Calculated properties

We ran r2SCAN meta-GGA on vanadium incorporated on the Ti sublattice in Ga4MnTi (space group P4/mmm, No. 123) (1 in 4) (remark: doubtful: the cells may be in different spin or electronic states, so their differences needn't come from the stated change) and found that its a-axis lattice constant is 4.426 Å, its cell length c is 5.396 Å, its average distance from the dopant site to its 10 nearest neighbors is 2.611 Å and its change in cell volume per atom is 3.720 %.
When Ba incorporated on the Rb sublattice (site 2 of 2) in H5KRb4 (space group R-3m, No. 166) (1 in 12) is calculated with r2SCAN meta-GGA, the a-axis lattice constant is 4.203 Å, the cell length c is 51.26 Å, the average distance from the dopant site to its 6 nearest neighbors is 2.766 Å and the change in cell volume per atom is 0.106 %.
When As substituting for Si (next to 4 Ge, 5 Si, 3 Ta and 2 Ti) in Ti2Ta2Ge3Si5 (space group C2) (1 in 10) is calculated with r2SCAN meta-GGA, the a-axis lattice constant is 8.700 Å, the lattice parameter b is 8.504 Å, the cell length c is 4.861 Å, the average distance from the dopant site to its 14 nearest neighbors is 2.904 Å and the change in cell volume per atom is 1.078 %.
When Al2CaCu2 (space group I4/mmm, No. 139) is calculated with r2SCAN meta-GGA, the a-axis lattice constant is 4.175 Å and the cell length c is 20.43 Å.
When Mo incorporated on the Nb sublattice in WC-type niobium mononitride (5.56% Mo) is calculated with r2SCAN meta-GGA, the a-axis lattice constant is 2.948 Å, the cell length c is 2.872 Å, the average distance from the dopant site to its 6 nearest neighbors is 2.209 Å and the change in cell volume per atom is -0.466 %.
When Rh4Ru (space group C2/m, No. 12) is calculated with r2SCAN meta-GGA, the a-axis lattice constant is 4.644 Å, the lattice parameter b is 2.682 Å, the cell length c is 11.09 Å, the density is 12.45 g/cc, the nearest-neighbor distance averaged over all atoms is 2.668 Å and the average nearest-neighbor distance around Ru (CN = 12) is 2.671 Å.
We ran r2SCAN meta-GGA on BaZrNb2O8 (space group P-3m1) and found that its a-axis lattice constant is 5.902 Å, its cell length c is 7.245 Å, its density is 4.121 g/cc, its nearest-neighbor distance averaged over all atoms is 1.936 Å and its shortest nearest-neighbor distance is 1.775 Å.
When V substituting for Pt in PtS2O8 (space group C2/m) (1 in 4) is calculated with r²SCAN+D3(BJ), the a-axis lattice constant is 9.545 Å, the lattice parameter b is 6.690 Å, the cell length c is 4.552 Å, the average distance from the dopant site to its 6 nearest neighbors is 1.943 Å and the change in cell volume per atom is -0.465 %.
We ran r2SCAN meta-GGA on N substituting for O (site 2 of 3) in KLaTi2O6 (space group P4/mmm) (16.7% N) and found that its a-axis lattice constant is 3.924 Å, its cell length c is 7.917 Å, its average distance from the dopant site to its 2 nearest neighbors is 2.037 Å and its change in cell volume per atom is 1.887 %.
We ran r2SCAN meta-GGA on Sr2CaCu2 (space group P4/mbm) and found that its a-axis lattice constant is 8.114 Å and its cell length c is 4.560 Å.
We ran r2SCAN meta-GGA on Co substituting for Cr in L12 CrPt3 (space group Pm-3m) (1 in 8) and found that its a-axis lattice constant is 3.892 Å, its average distance from the dopant site to its 12 nearest neighbors is 2.752 Å and its change in cell volume per atom is -0.138 %.
We ran GGA-PBEsol on Sr incorporated on the Ca sublattice in CaScSn6 (space group P4/mmm, No. 123) (1 in 4) and found that its a-axis lattice constant is 4.650 Å, its cell length c is 9.184 Å, its average distance from the dopant site to its 12 nearest neighbors is 3.348 Å and its change in cell volume per atom is 0.806 %.
We ran r2SCAN meta-GGA on Cl incorporated on the F sublattice in SrHF (strontium hydride fluoride) (space group P4/nmm, No. 129) (1 in 8) and found that its a-axis lattice constant is 4.202 Å, its cell length c is 5.927 Å, its average distance from the dopant site to its 4 nearest neighbors is 2.723 Å and its change in cell volume per atom is 5.860 %.
We ran r2SCAN meta-GGA on HfNb2O8Ti (space group Pmm2, No. 25) and found that its a-axis lattice constant is 3.892 Å, its lattice parameter b is 4.001 Å and its cell length c is 9.690 Å.
We ran r2SCAN meta-GGA on As incorporated on the P sublattice (site 1 of 8) in Al3In5P8 (space group Cm, No. 8) (1 in 16) and found that its a-axis lattice constant is 27.62 Å, its lattice parameter b is 4.054 Å, its cell length c is 7.033 Å, its average distance from the dopant site to its 4 nearest neighbors is 2.574 Å and its change in cell volume per atom is 0.623 %.
When In substituting for Mn in Y2MnSe4 (space group I41/amd) (1 in 4) is calculated with r2SCAN meta-GGA, the a-axis lattice constant is 8.241 Å, the cell length c is 11.61 Å, the average distance from the dopant site to its 4 nearest neighbors is 2.696 Å and the change in cell volume per atom is 1.510 %.